NaCuO (I4/mmm, no. 139)
functional: DD-r²SCANH with spin-orbit coupling
calculated band gap: 3.3 eV

CdGaAlSnP4 (I-4)
functional: DFT-HSE06
calculated band gap: 1.7 eV

Li$_{5}$SbTe (P4/mmm, no. 123)
functional: DFT-HSE06
calculated band gap: 1.2 eV

BaGd$_{7}$Sc$_{8}$HO$_{15}$ (Cm, no. 8)
functional: DFT-HSE06
calculated band gap: 0.8 eV

CuAu$_{6}$Al$_{2}$ (P-62m, no. 189)
functional: DFT-r2SCAN
calculated band gap: 0.0 eV

CuZn$_{2}$AlS$_{4}$ (Pc, no. 7)
functional: DFT-HSE06
calculated band gap: 3.0 eV

SnSiO$_{3}$ (R-3, no. 148)
functional: DFT-r2SCAN
calculated band gap: 2.6 eV

Ca2AlNbO6 (R-3)
functional: DFT-HSE06
calculated band gap: 5.0 eV

Na$_{2}$TaNbTe$_{4}$ (P-6m2, no. 187)
functional: r²SCAN+rVV10
calculated band gap: 0.6 eV

Ca$_{2}$SnSe$_{3}$ (C2/c, no. 15)
functional: DD-r²SCANH with spin-orbit coupling
calculated band gap: 2.2 eV

CuMgBeAlS4 (Pc)
functional: r²SCANh
calculated band gap: 4.1 eV

LiBeGa$_{4}$As$_{5}$ (I-4, no. 82)
functional: DFT-HSE06
calculated band gap: 1.7 eV

Nb$_{11}$WB$_{12}$ (Pm, no. 6)
functional: DFT-r2SCAN
calculated band gap: 0.0 eV

Mg$_{4}$Co$_{2}$Rh$_{5}$As$_{3}$P$_{3}$ (P4/mmm, no. 123)
functional: DFT-r2SCAN
calculated band gap: 0.0 eV

Pd4Se (P-421c)
functional: DFT-HSE06
calculated band gap: 0.0 eV
experiment: band gap = 0 eV (a metal, no gap)

CeHf$_{7}$O$_{16}$ (P1, no. 1)
functional: DFT-HSE06
calculated band gap: 3.7 eV

Sr$_{2}$BN$_{2}$Br (R-3m, no. 166)
functional: DFT-r2SCAN
calculated band gap: 2.8 eV

pyrochlore Lu$_{2}$V$_{2}$O$_{7}$ (Fd-3m, no. 227)
functional: r²SCAN+U
calculated band gap: 0.6 eV

Li$_{2}$Al$_{2}$TiSi$_{3}$O$_{12}$ (P2$_{1}$, no. 4)
functional: DFT-HSE06
calculated band gap: 5.7 eV

NaLiTlMgSbSe$_{4}$ (P6$_{3}$mc, no. 186)
functional: DFT-HSE06
calculated band gap: 1.1 eV

Cu$_{2}$GaAlSe$_{2}$S$_{2}$ (C2, no. 5)
functional: DD-r²SCANH with spin-orbit coupling
calculated band gap: 2.3 eV

TiTaN$_{3}$ (R3c, no. 161)
functional: HSE06 with spin-orbit coupling
calculated band gap: 2.1 eV

ScPtAl (Pnma, no. 62)
functional: HSEsol
calculated band gap: 0.0 eV

NiMnF$_{8}$ (P2/c, no. 13)
functional: r²SCAN+rVV10
calculated band gap: 1.2 eV

V$_{2}$Ga$_{5}$ (P4/mbm, no. 127)
functional: DFT-HSE06
calculated band gap: 0.0 eV
experiment: band gap = 0 eV (Mn2Hg5 type, a metal, no gap)

Y15CuTi15MoO56 (C2)
functional: DFT-r2SCAN
calculated band gap: 0.8 eV

In$_{13}$CmSe$_{21}$ (P1, no. 1)
functional: DFT-HSE06
calculated band gap: 1.4 eV

Mo$_{2}$GeN (P6$_{3}$/mmc, no. 194)
functional: DFT-r2SCAN
calculated band gap: 0.0 eV

CaAl$_{2}$SiN$_{4}$ (P2$_{1}$, no. 4)
functional: DFT-HSE06
calculated band gap: 3.7 eV

ZnGeTeO6 (P312)
functional: DFT-HSE06
calculated band gap: 4.0 eV

pyrite-type PtSb$_{2}$
functional: DFT-HSE06
calculated band gap: 0.1 eV
experiment: band gap = 0.11 eV (single crystal, thermal gap, from intrinsic region 120-300 K, resistivity vs temperature)

La$_{2}$Si$_{2}$O$_{7}$ (P2$_{1}$/m, no. 11)
functional: DFT-HSE06
calculated band gap: 6.7 eV